Computed values

Within r2SCAN, a freestanding 0.75-nm-diameter nanowire oriented along the [21̄1̄0] direction of tantalum nitride in P6̄m2, hexagonal (longitudinal transport at 300 K, one 12-atom Ta₆N₆ unit per period) (remark: not checked against measurements; magnetic here, unlike the bulk, perhaps spuriously; functionals differ widely on its moments) is found to have a G_ball of 3.32 G₀, a specific ballistic conductance Gb/A of 0.584 ×10¹⁵ S/m², a per-area ballistic conductance ratio (G/A)/(G/A)_bulk of 16.3, a conductivity relative to bulk at the same constant relaxation time of 17.7 and a majority-spin ballistic conductance fraction G_maj/(G_maj + G_min) of 43 %.
A free-standing 0.47 nm diameter [110] nanowire of MoSi2 in I4/mmm (6 atoms per repeat, as Mo2Si4, 300 K, current along the wire) was studied in r2SCAN (remark: not checked against measurements; partly reconstructed from the ideal cut; magnetic here, unlike the bulk, perhaps spuriously; functionals differ widely on its moments; its moments gain little, and may vanish with more k-points; very sensitive to the Fermi level), where its ballistic-limit conductance (chemical potential shift Δμ = -0.2 eV) equals 2.89 G₀, its ballistic-limit conductance (chemical potential shift Δμ = -0.1 eV) equals 1.69 G₀, its ballistic-limit conductance (chemical potential shift Δμ = +0.1 eV) equals 0.973 G₀ and its ballistic-limit conductance (chemical potential shift Δμ = +0.2 eV) equals 1.03 G₀.
A freestanding 0.48-nm-diameter nanowire oriented along the [21̄1̄0] direction of tantalum disilicide in P6₂22, hexagonal (longitudinal transport at 300 K, one 6-atom Ta₂Si₄ unit per period) was studied in RPBE on rescaled r2SCAN geometries (remark: not checked against measurements; partly reconstructed from the ideal cut), where its ballistic-limit conductance (chemical potential shift Δμ = -0.2 eV) equals 0.998 G₀, its ballistic-limit conductance (chemical potential shift Δμ = -0.1 eV) equals 0.955 G₀, its ballistic-limit conductance (chemical potential shift Δμ = +0.1 eV) equals 2.09 G₀ and its ballistic-limit conductance (chemical potential shift Δμ = +0.2 eV) equals 3.36 G₀.
Within RPBE on rescaled PBEsol geometries, a freestanding 0.93-nm-diameter nanowire oriented along the [101̄0] direction of cobalt in P6₃/mmc, hexagonal (28 atoms per unit cell, T = 300 K, transport along the wire axis) (remark: not checked against measurements) is found to have a G_ball of 8.46 G₀, a specific ballistic conductance Gb/A of 0.918 ×10¹⁵ S/m², a per-area ballistic conductance ratio (G/A)/(G/A)_bulk of 0.886, a conductivity relative to bulk at the same constant relaxation time of 0.923 and a majority-spin ballistic conductance fraction G_maj/(G_maj + G_min) of 55 %.